DFT results

the Bethe-Salpeter equation (on r2SCAN's bands) gives monoclinic Al10Si2O19 (Pm, no. 6) (gap: HSE06) an Eb^BSE (lowest singlet exciton) of 0.667 eV and a splitting between the lowest singlet and the first non-dark singlet of 172 meV. the Bethe-Salpeter equation (on r2SCAN's bands) gives α-zinc pyrovanadate (C2/c, no. 15) (gap: HSE06) an Eb^BSE (lowest singlet exciton) of 1.130 eV, a first bright exciton energy above S1 of 0.000 meV, a splitting between the lowest singlet and the first non-dark singlet of 0.000 meV, a total oscillator strength of the lowest bright exciton of 0.13 per nm³, a polarization-maximized oscillator strength of the lowest bright excitonic transition of 0.4 per nm³ and an energy of the lowest singlet exciton relative to the lowest triplet of 178.2 meV. the Bethe-Salpeter equation (on r2SCAN's bands) gives monoclinic rubidium trimolybdate (C2/c, no. 15) an Eb^BSE (lowest singlet exciton) of 2.421 eV, a first bright exciton energy above S1 of 793 meV, a splitting between the lowest singlet and the first non-dark singlet of 3 meV, a total oscillator strength of the lowest bright exciton of 0.32 per nm³, a polarization-maximized oscillator strength of the lowest bright excitonic transition of 1.0 per nm³ and an energy of the lowest singlet exciton relative to the lowest triplet of 360.9 meV. the Bethe-Salpeter equation (on r2SCAN's bands) predicts that monoclinic SnGe2O6 (C2/c, no. 15) (gap: HSE06) has an Eb^BSE (lowest singlet exciton) of 0.459 eV, a first bright exciton energy above S1 of 136 meV, a splitting between the lowest singlet and the first non-dark singlet of 134 meV, a total oscillator strength of the lowest bright exciton of 0.27 per nm³ and a polarization-maximized oscillator strength of the lowest bright excitonic transition of 0.8 per nm³. the Bethe-Salpeter equation (on r2SCAN's bands) predicts that cubic magnesium nitrate (Pa-3, no. 205) has an Eb^BSE (lowest singlet exciton) of 4.515 eV, a first bright exciton energy above S1 of 2908 meV, a splitting between the lowest singlet and the first non-dark singlet of 2908 meV and an energy of the lowest singlet exciton relative to the lowest triplet of 427.1 meV. the Bethe-Salpeter equation (on r2SCAN's bands) gives tetragonal RbNdTe4 (P4/nbm, no. 125) (gap: HSE06) an Eb^BSE (lowest singlet exciton) of 0.103 eV and a splitting between the lowest singlet and the first non-dark singlet of 103 meV. the Bethe-Salpeter equation (on r2SCAN's bands) predicts that orthorhombic Sr23Hf4SnO32 (Cmmm, no. 65) (gap: HSE06) has an Eb^BSE (lowest singlet exciton) of 0.763 eV, a total oscillator strength of the lowest bright exciton of 0.11 per nm³, a polarization-maximized oscillator strength of the lowest bright excitonic transition of 0.3 per nm³ and an energy of the lowest singlet exciton relative to the lowest triplet of 979.9 meV. the Bethe-Salpeter equation (on r2SCAN's bands) predicts that wolframite indium tantalate (P2/c, no. 13) (gap: HSE06) has an Eb^BSE (lowest singlet exciton) of 0.732 eV, a first bright exciton energy above S1 of 99 meV, a splitting between the lowest singlet and the first non-dark singlet of 99 meV, a total oscillator strength of the lowest bright exciton of 0.20 per nm³, a polarization-maximized oscillator strength of the lowest bright excitonic transition of 0.6 per nm³ and an energy of the lowest singlet exciton relative to the lowest triplet of 125.5 meV. the Bethe-Salpeter equation (on r2SCAN's bands) gives Ba8Ca7La8Bi8CdO48 (C2/m) an Eb^BSE (lowest singlet exciton) of 0.566 eV, a total oscillator strength of the lowest bright exciton of 0.17 per nm³, a polarization-maximized oscillator strength of the lowest bright excitonic transition of 0.5 per nm³ and an energy of the lowest singlet exciton relative to the lowest triplet of 264.1 meV. the Bethe-Salpeter equation (on r2SCAN's bands) predicts that α-lead(II) fluoride (Pnma, no. 62) has an Eb^BSE (lowest singlet exciton) of 0.806 eV, a first bright exciton energy above S1 of 0.000 meV, a splitting between the lowest singlet and the first non-dark singlet of 0.000 meV, a total oscillator strength of the lowest bright exciton of 0.32 per nm³, a polarization-maximized oscillator strength of the lowest bright excitonic transition of 1.0 per nm³ and an energy of the lowest singlet exciton relative to the lowest triplet of 484.0 meV. the Bethe-Salpeter equation (on r2SCAN's bands) gives monoclinic Zr3SnO7 (P21, no. 4) (gap: HSE06) an Eb^BSE (lowest singlet exciton) of 0.718 eV, a splitting between the lowest singlet and the first non-dark singlet of 204 meV and an energy of the lowest singlet exciton relative to the lowest triplet of 406.7 meV. the Bethe-Salpeter equation (on r2SCAN's bands) predicts that orthorhombic CaTi2SnO6 (Amm2, no. 38) has an Eb^BSE (lowest singlet exciton) of 0.385 eV, a first bright exciton energy above S1 of 216 meV, a splitting between the lowest singlet and the first non-dark singlet of 216 meV, a total oscillator strength of the lowest bright exciton of 0.16 per nm³, a polarization-maximized oscillator strength of the lowest bright excitonic transition of 0.5 per nm³ and an energy of the lowest singlet exciton relative to the lowest triplet of 3.9 meV.